DFT results

When the (021) surface of Sc3Ti2Ge3 [Pnma] is calculated with r2SCAN meta-GGA, the work function Φ is 3.62 eV.
We ran HSE06 hybrid DFT on WONH [P3m1] and found that its calculated band-gap energy is 2.15 eV.
We ran r2SCAN+U on the (100) surface of Tl2Cr3O12 [Pbcn] (on: cation) and found that its adsorption energy of H2O at a cation site is -1.14 eV, its adsorption energy of NH3 at a cation site is -1.63 eV and its cation-site adsorption energy of H2O relative to that of NH3 is 0.48 eV.
When platinum monogermanide [P63/mmc] is calculated with revTPSS, the magnetic moment per atom is 0.00 Bohr magnetons per atom.
We ran r2SCAN meta-GGA on the neutral Nb vacancy in Sr3Nb6F20 [P-3c1] and found that its total magnetic moment change ΔM upon vacancy formation is 1 Bohr magnetons.
When Al2Ge5O13 [P-1] is calculated with r2SCAN meta-GGA, the clamped-ion permittivity ε_∞ computed with the r2SCAN functional is 3.73.
When Ca2Y2Hf4N7 [P-3m1] is calculated with r2SCAN meta-GGA, the calculated band-gap energy is 0.00 eV.
When KAg2PaTe4 [C2/m] is calculated with r2SCAN meta-GGA, the E_f is -0.81 eV atom⁻¹.